According to r²SCAN on rescaled PBEsol geometries, cleavage through a sheet of As on Fe sites in the (100) plane of Fe in Im-3m (3.22 As per nm² or 1 per 4 primitive cells of the plane, neutral cell, cut between atomic planes 1.39 Å apart) (remark: not checked against measurements) has a relaxed work of separation (both faces together) of 4.13 J/m².

At the r²SCAN+rVV10 on r²SCAN geometries level, cleavage through a sheet of S on Ir sites in the (111) plane of Ir in Fm-3m (3.91 S per nm² or 1 per 4 primitive cells of the plane, neutral cell, cut between atomic planes 2.22 Å apart) (remark: not checked against measurements) shows a relaxed work of separation (both faces together) of 4.27 J/m².

According to PBEsol on rescaled r²SCAN geometries, (111) cleavage with Sn replacing Rh atoms at the fracture plane in rhodium (Rh) in #225 (tin sheet concentration 4.0/nm², equivalent to 1 in every 4 primitive planar cells, neutral supercell, split at an interlayer distance of 2.19 Å) (remark: not checked against measurements) has a relaxed work of separation (both faces together) of 4.04 J/m².